First-principles data

Crystal & Symmetry & Theory & Number of electrons in occupied 2p states per N atom & Barycentre of the filled part of the N 2p band referenced to the valence band edge E_v [eV] & Number of electrons in occupied 1s states per H atom & Barycentre of the filled part of the H 1s band referenced to the valence band edge E_v [eV] & Number of electrons in occupied 3p states per Si atom & Barycentre of the filled part of the Si 3p band referenced to the valence band edge E_v [eV] \\
\hline
C18H28N2Si2 & P-1 & r²SCAN+rVV10 & 3.5 & -3.24 & 0.6 & -4.93 & 1.5 & -3.02 \\